Calculated properties

We ran r²SCAN on TbCuSn₂ (space group P4/nmm) and found that its D_calc is 8.53 g/cm³, its decomposition energy ΔEd (compound minus competing phases) is 28 meV/atom and its Fermi-level density of states is 0.43 per eV per atom. When InIr₂O₆ (1 0 0) (space group P2₁/m) is calculated with r²SCAN, the surface energy γ is 1.16 J m-2. When KCu4MgV3O13 (space group P21/m) is calculated with r2SCAN+U, the calculated Eg^dir is 1.87 eV. We ran derived from AMSET without the carriers' screening of phonons (r2SCAN's bands fitted to HSE06's, with spin-orbit coupling), and from the phonons' Boltzmann equation (r2SCAN+rVV10) on chalcopyrite MgSnP₂ and found that its figure of merit zT at 900 K and optimal hole doping, with κl scaled from its 300 K value is 0.413.